Simulation summary

harmonic transition-state theory on optB88-vdW//rev-vdW-DF2 predicts that the ligand dissociation step Al(N(CH3)2)2L* → Al(N(CH3)2)L* + N(CH3)2* (L = N,N'-dimethylacetamidinate) on Al/Ru-terminated RuAl(110) (Me-amd: N,N'-dimethylacetamidinate) (remark: the same calculation in rev-vdW-DF2 missed its lab check on barriers) has a log10 of the forward rate constant in s⁻¹ (200 °C) of 6.3, a log10 of the forward rate constant in s⁻¹ (300 °C) of 7.4, a log10 of the forward rate constant in s⁻¹ (400 °C) of 8.2, a log10 of the backward rate constant in s⁻¹ (300 °C, per site at unit coverages) of 2.2 and a log10 of the reaction probability per collision from the gas (300 °C) of 0.0.
harmonic transition-state theory on optB88-vdW//rev-vdW-DF2 gives the surface reaction Ni(CH2CHCH2)2* → Ni(CH2CHCH2)(CH2CCH2)* + H* on silicon-terminated NiSi2(111) precovered with 5.2 CH3/nm² (periodic surface cell of 1.15 square nanometres) (remark: the same calculation in rev-vdW-DF2 missed its lab check on clean surfaces' barriers; the surface itself rearranges; may be too fast, as any rise to the separated fragments isn't counted) a log10 of the forward rate constant in s⁻¹ (200 °C) of -3.4, a log10 of the forward rate constant in s⁻¹ (300 °C) of -0.6, a log10 of the forward rate constant in s⁻¹ (400 °C) of 1.5 and a log10 of the reaction probability per collision from the gas (300 °C, if the layer doesn't block it) of -5.1.
harmonic transition-state theory on r²SCAN+rVV10//rev-vdW-DF2 gives the reaction SiH3N(CH3)2* → N(CH3)2* + SiH3* on Si-terminated TaSi2(10-12) precovered with 15.7 F per nm² (1.53 nm² cell) (remark: the same calculation in rev-vdW-DF2 missed its lab check on clean surfaces' barriers; the surface itself rearranges; the layer rearranges into a lower form than its reference; it may split as it lands; the layer has a lower arrangement that the search missed; the barrier may be too high, as the path starts above the reactants' lowest state; counts from the reactant's rearranged layer; the top may be too high, as its layer is in a higher form than the reactant's; the search may have missed a lower arrangement of the layer; may include a further rebuilding of the surface; only an estimate, as no saddle converged; may be too fast, as any rise to the separated fragments isn't counted) a log10 of the forward rate constant in s⁻¹ (200 °C) of -9.5, a log10 of the forward rate constant in s⁻¹ (300 °C) of -5.9 and a log10 of the forward rate constant in s⁻¹ (400 °C) of -3.3.
harmonic transition-state theory on optB88-vdW//rev-vdW-DF2 predicts that the reaction Co(iPr-amd)* → Co(CH3CH(CH3)NC(CH2)NCH(CH3)CH3)* + H* on Co/Si-terminated CoSi2(110) (iPr-amd: N,N'-diisopropylacetamidinate) (remark: the same calculation in rev-vdW-DF2 missed its lab check on barriers; a much lower path may exist) has a log10 of the forward rate constant in s⁻¹ (200 °C) of -5.1, a log10 of the forward rate constant in s⁻¹ (300 °C) of -2.1, a log10 of the forward rate constant in s⁻¹ (400 °C) of 0.0 and a log10 of the backward rate constant in s⁻¹ (300 °C, per site at unit coverages) of 2.4.
harmonic transition-state theory on rev-vdW-DF2 predicts that the reaction MoO2I2* → MoOI2* + O* on Mo(110) precovered with 5.3 I per nm² (1.12 nm² cell) (remark: this method missed its lab check on clean surfaces' barriers; the layer rearranges into a higher form than its reference, and a lower one may exist; the barrier may be too high, as the path starts above the reactants' lowest state; may be too fast, as any rise to the separated fragments isn't counted) has a log10 of the forward rate constant in s⁻¹ (200 °C) of 1.9, a log10 of the forward rate constant in s⁻¹ (300 °C) of 3.8 and a log10 of the forward rate constant in s⁻¹ (400 °C) of 5.1.
harmonic transition-state theory on optB88-vdW//rev-vdW-DF2 gives the reaction Ni(Cp)* → Ni* + (Cp)* on Al-terminated Ni2Al3(10-11) (remark: the same calculation in rev-vdW-DF2 missed its lab check on barriers; a much lower path may exist) a log10 of the forward rate constant in s⁻¹ (200 °C) of -1.5, a log10 of the forward rate constant in s⁻¹ (300 °C) of 0.8, a log10 of the forward rate constant in s⁻¹ (400 °C) of 2.5 and a log10 of the backward rate constant in s⁻¹ (300 °C, per site at unit coverages) of 6.4.
harmonic transition-state theory on RPBE//rev-vdW-DF2 gives the elementary step HCHO* → HCO* + H* on the Al/Cu-terminated η2-CuAl(001) surface, with cell axes ordered b < c < a a log10 of the forward rate constant in s⁻¹ (200 °C) of 4.8, a log10 of the forward rate constant in s⁻¹ (300 °C) of 6.2, a log10 of the forward rate constant in s⁻¹ (400 °C) of 7.2, a log10 of the backward rate constant in s⁻¹ (300 °C, per site at unit coverages) of 11.0 and a log10 of the reaction probability per collision from the gas (300 °C) of 0.0.
harmonic transition-state theory on RPBE//rev-vdW-DF2 gives cyclo[C(CHCH3)CHCHCHCH]* + * → cyclo[C(CHCH2)CHCHCHCH]* + H* over Rh(100) a log10 of the forward rate constant in s⁻¹ (200 °C) of 7.8, a log10 of the forward rate constant in s⁻¹ (300 °C) of 8.7, a log10 of the forward rate constant in s⁻¹ (400 °C) of 9.2, a log10 of the backward rate constant in s⁻¹ (300 °C, per site at unit coverages) of 6.6 and a log10 of the reaction probability per collision from the gas (300 °C) of 0.0.
harmonic transition-state theory on r²SCAN+rVV10//rev-vdW-DF2 predicts that the elementary step *SiH3CH3 → *SiH2CH3 + *H on Si-terminated C54-TiSi2(111) in the presence of 4.4 preadsorbed CH3CH(CH3)O per nm² (periodic surface cell of 1.36 square nanometres) (remark: the same calculation in rev-vdW-DF2 missed its lab check on clean surfaces' barriers; the surface itself rearranges; the layer rearranges into a lower form than its reference; an adsorbed state may be short-lived; the layer has a lower arrangement that the search missed; the saddle has no imaginary mode on a rigid slab; counts from the reactant's rearranged layer; the top may be too high, as its layer is in a higher form than the reactant's; the search may have missed a lower arrangement of the layer; may be too fast, as any rise to the separated fragments isn't counted; a reactant or product has no intact minimum) has a log10 of the forward rate constant in s⁻¹ (200 °C) of -2.7, a log10 of the forward rate constant in s⁻¹ (300 °C) of -0.6 and a log10 of the forward rate constant in s⁻¹ (400 °C) of 0.9.
harmonic transition-state theory on optB88-vdW//rev-vdW-DF2 gives the reaction Ni(iPr-amd)2* → Ni(iPr-amd)* + iPr-amd* on Al/Ni-terminated NiAl(110) precovered with 1.8 CH3CH(CH2)CH3 per nm² (1.64 nm² cell, iPr-amd: N,N'-diisopropylacetamidinate) (remark: the same calculation in rev-vdW-DF2 missed its lab check on clean surfaces' barriers; the barrier may be far too high, as the path may not begin at the reactant's lowest pose; the surface itself rearranges; the layer rearranges into a higher form than its reference, and a lower one may exist; may be too fast, as any rise to the separated fragments isn't counted) a log10 of the forward rate constant in s⁻¹ (200 °C) of -3.1, a log10 of the forward rate constant in s⁻¹ (300 °C) of -0.4 and a log10 of the forward rate constant in s⁻¹ (400 °C) of 1.6.
harmonic transition-state theory on RPBE//rev-vdW-DF2 gives the reaction SiCl4* → SiCl3* + Cl* on Ni/Si-terminated NiSi(111) precovered with 7.8 Ni per nm² (1.16 nm² cell) (remark: DFT didn't follow the whole path; may be too fast, as any rise to the separated fragments isn't counted; the reactant is unbound in this method, so this means little) a log10 of the forward rate constant in s⁻¹ (200 °C) of 10.5, a log10 of the forward rate constant in s⁻¹ (300 °C) of 10.9 and a log10 of the forward rate constant in s⁻¹ (400 °C) of 11.1.
harmonic transition-state theory on RPBE//rev-vdW-DF2 gives the reaction Hf(NH3)CpCl3* → HfCpCl3* + NH3* on Hf/N-terminated HfN(100) (remark: an adsorbate's ring lies on the surface, and has nearly left its metal; the barrier may be far too high, as the path may not begin at the reactant's lowest pose) a log10 of the forward rate constant in s⁻¹ (200 °C) of 5.0, a log10 of the forward rate constant in s⁻¹ (300 °C) of 6.4 and a log10 of the forward rate constant in s⁻¹ (400 °C) of 7.4.